monoclinic In3Se2S2 [C2/m], (010) slab, 5.8-Å-thick slab by hybrid DFT (HSE06) -> workfunction 5.7 eV
Ti6RhCu [I4/mmm], (100) surface, 6.4 Å film by DFT (r2SCAN) -> workfunction 4.1 eV
orthorhombic Pt5Cu2Ga [Pbam], (100) slab, 13.4-Å-thick slab by r2SCAN+SOC -> workfunction 4.9 eV
AgMnSe2 [R3m], (11-20) surface, 7.3 Å film by DFT (r2SCAN) (remark: not the ground state) -> workfunction 5.3 eV